Cr7BiO12 (C2/m, No. 12) | PBE+U | E_form -2.11 eV atom⁻¹
In2AgMnTe4 (I-42m, No. 121) | DFT-PBEsol | E_form -0.12 eV atom⁻¹
MgSO (Imm2, No. 44) | DFT-PBEsol | E_form -1.26 eV atom⁻¹
Ba2LaSbO6 (Fm-3m) | hybrid DFT (HSE06) (remark: doubtful: it includes the strain energy of another functional's geometry) | E_form -2.72 eV atom⁻¹
Ba3Pb5O8 (I4mm) | hybrid DFT (HSE06) (remark: doubtful: it includes the strain energy of another functional's geometry) | E_form -1.61 eV atom⁻¹
C18H8S4 (P21/c) | revTPSS (remark: doubtful: it includes the strain energy of another functional's geometry) | E_form 0.04 eV atom⁻¹
Sn3Pd3Cu4 (P3m1, No. 156) | DFT (r2SCAN) | E_form 0.01 eV atom⁻¹
HgZn4S2Te3 (Cm, No. 8) | LAK (remark: doubtful: it includes the strain energy of another functional's geometry) | E_form -0.60 eV atom⁻¹
Ni3Pd (C2/m, No. 12), magnetic ordering: ferromagnetic | DFT-PBEsol | E_form 0.05 eV atom⁻¹
In3CuAs2Se2 (P-4m2, No. 115) | SG4 | E_form -0.25 eV atom⁻¹
CuHfZr (P4/nmm, No. 129) | DFT-PBEsol | E_form -0.15 eV atom⁻¹
Al3Ni2Ru3Ti2 (P4mm, No. 99) | DFT-PBEsol | E_form -0.68 eV atom⁻¹
MnScGe (I4/mmm, No. 139) | SevenNet-l3i5 (machine-learned potential) | E_form -0.58 eV atom⁻¹
FeLuSi (Pnma, No. 62) | DFT (LDA) (remark: doubtful: it includes the strain energy of another functional's geometry) | E_form -0.73 eV atom⁻¹
SnCu4Mg3 (I4/mmm, No. 139) | DFT (LDA) | E_form -0.02 eV atom⁻¹
KRb2As (P63/mmc, No. 194) | DFT-PBEsol | E_form -0.30 eV atom⁻¹
AlSiSb (P-3m1, No. 164) | BLYP | E_form -0.08 eV atom⁻¹
ReSSe (P63mc, No. 186) | rev-vdW-DF2 | E_form -0.25 eV atom⁻¹
Nb3WCN2 (Imm2) | BEEF-vdW (remark: doubtful: it includes the strain energy of another functional's geometry) | E_form -0.63 eV atom⁻¹
AgAuS4 (P2/c, No. 13) | SCAN (remark: doubtful: it includes the strain energy of another functional's geometry) | E_form -0.11 eV atom⁻¹
Ag4CdAs2 (R-3m, No. 166) | hybrid DFT (HSE06) (remark: doubtful: it includes the strain energy of another functional's geometry) | E_form 0.07 eV atom⁻¹
Mn2GeSe4 (I-42m, No. 121) | DFT (LDA) | E_form -0.27 eV atom⁻¹
Mg5Ag6In (Immm) | DFT-PBEsol | E_form -0.23 eV atom⁻¹
SnAl2PbO6 (Amm2, No. 38) | vdW-DF-cx | E_form -2.20 eV atom⁻¹
RhIr3Nb4 (Pmmm, No. 47) | rev-vdW-DF2 (remark: doubtful: it includes the strain energy of another functional's geometry) | E_form -0.48 eV atom⁻¹
IrFe2Mn3Si6 (C2/m, No. 12) | r2SCAN-L | E_form -0.26 eV atom⁻¹
Pb2H4O2SSe (Pc, No. 7) | DFT (r2SCAN) (remark: doubtful: it includes the strain energy of another functional's geometry) | E_form -0.29 eV atom⁻¹
Al2MoV3C2 (P3m1, No. 156) | DFT-PBEsol | E_form -0.47 eV atom⁻¹
Co2NbZr2 (Immm, No. 71) | BEEF-vdW | E_form -0.23 eV atom⁻¹
InHgBa (C2/m, No. 12) | PET-OMat-S (machine-learned potential) | E_form -0.49 eV atom⁻¹
CsHAs2MoO9 (P21/c, No. 14) | hybrid DFT (HSE06) | E_form -1.54 eV atom⁻¹
Cd3HgS2Se2 (R-3m) | N12 (remark: doubtful: it includes the strain energy of another functional's geometry) | E_form -0.27 eV atom⁻¹